Simulation summary

HSE12s predicts that PdFeAs in P4/nmm, tetragonal (lattice fixed to that of FePdP) has a DOS within ~0.2 eV of E_F of 0.398 states/eV per atom, a spin polarisation of the electronic states near the Fermi level of -0.52 % and a largest on-site spin moment of 2.664 μB.
revPBE0 gives Ba2GaO3Br in P4/nmm a computed minimum direct band gap of 4.327 eV.